## triclinic MoLiS2 (space group P-1, No. 2)
r2SCAN+rVV10 results
min. optical phonon freq. (Γ point): 162 cm-1
maximum phonon frequency ω_max at Γ (with NAC): 452 cm-1